Simulation summary

Q: What does LDA give for Cr1 Pb2 [I4/mmm] (remark: not the ground state)?
A: The N(E) within ~0.2 eV of EF is 0.725 states/eV per atom, the average Fermi velocity is 5.532 10⁵ m/s, the spin polarization around the Fermi energy is 31.34 % and the highest spin moment of any atom is 3.795 Bohr magnetons.

Task: estimate the r2SCAN+D3(BJ) result for B1 I3 [P6_3/m] (under 2 GPa pressure) (remark: without LO-TO splitting).
Answer: highest phonon wavenumber at q = 0 (without LO–TO splitting) 696 1/cm